First-principles data

compound	space group	case	functional	remark	conduction-band effective mass [mₑ]
MoSSe3Te2W2	-	free-standing 2D crystal, biaxial strain ε_∥ = -0.75%	DFT (PBEsol)	doubtful	0.62
GeO4Sn	Pmn21	+2% biaxial strain parallel to (010)	vdW-DF-cx	-	0.18
HLi4N	I41/a	ε_biax = +2% in the (100) plane, all other strains zero	DFT (PBE)	-	0.49
AlO6Sc3	Cm	ε = +1.6% along [010], all other strain components zero	DFT (PBE)	-	1.69